With DFT-PBEsol, we obtain for a neutral Al vacancy (next to 1 As and 3 P) in Al2AsP in P3m1 (32-atom cell, from the pure elements) (remark: doubtful: it includes the strain energy of another functional's geometry) a defect formation energy of 4.51 eV.
With DFT-r2SCAN, we obtain for orthorhombic SnSi₉Ge₂ in Fmm2, No. 42 a mean distance from Ge to its 4 nearest neighbours of 2.410 Å.
With DFT-PBEsol, we obtain for the (010) surface of W2GeSi3 in Amm2 (4.6 Å film) a work function of 4.67 eV.
Calculations on an orthorhombic ordered In₀.₅Ga₀.₅N(100) slab in Pmn2₁, No. 31 (t_film = 10.2 Å) with DFT-PBE yield an electron affinity of 4.69 eV.
With DFT (LDA), we obtain for a neutral Ge vacancy (site 2 of 2) in R8 Ge in R-3 (32-atom cell, from the pure elements) (remark: doubtful: it includes the strain energy of another functional's geometry) a defect formation energy of 1.56 eV.
Calculations on a 2D form of Hf₃S₅Se with DFT (LDA) (remark: doubtful) yield an electron affinity of 5.47 eV.
With DFT-PBE, we obtain for a cubic Ni₂MgSn(110) slab in Fm-3m, No. 225 (t_film = 6.5 Å) a work function of 4.34 eV.
With DFT-PBEsol, we obtain for the (001) surface of Ti2VC3 in Immm (9.0 Å film) a density of states within about 0.2 eV of the Fermi level of 0.448 states/eV per atom.
Calculations on a monoclinic NiTi(010) slab (t_film = 6.0 Å) with r²SCAN+rVV10 yield a work function of 4.35 eV.
Calculations on a tetragonal La₂Si₃N₄O₃(100) slab in P-42₁m, No. 113 (t_film = 11.7 Å) with DFT-PBEsol yield an electron affinity of 2.20 eV.
With DFT-PBE, we obtain for a 2D form of MnSbSe₃ (remark: not the ground state) a mean distance to the nearest neighbour of 2.566 Å, a height between the outermost atoms of 2.962 Å, a lattice constant a of 6.732 Å and a mean distance from Sb to its 4 nearest neighbours of 2.818 Å.
With MACE-MPA-0 (machine-learned potential), we obtain for monoclinic ordered Mg₀.₂₅Cd₀.₂₅Zn₀.₅O in Cm, No. 8 (remark: without LO-TO splitting) a top optical phonon of 521 cm-1.
Calculations on a sheet of Ga2SeS in R3m (3 layers) with DFT-PBE yield a calculated smallest direct gap of 1.386 eV.
Calculations on a monoclinic Ni₃Sn₂Sb₂(001) slab in C2/m, No. 12 (t_film = 15.3 Å) with vdW-DF-cx yield a work function of 4.31 eV.
Calculations on a Cl substitutional on Te (next to 2 Hf and 1 Sn) in orthorhombic HfSnTe₄ in Imma, No. 74 (x_Cl = 12.5%) with DFT-r2SCAN yield a lattice constant a of 8.007 Å, a lattice constant b of 8.205 Å, a lattice constant c of 12.31 Å, a mean distance from the doped site to its 3 nearest neighbours of 2.898 Å and a change in volume per atom of 0.838 %.
Calculations on a neutral Nb vacancy in hexagonal niobium disulfide in P6₃/mmc, No. 194 (24-site supercell, μ_Nb at the Nb-rich limit) with PBE+D3(BJ) yield a defect formation energy of 5.86 eV.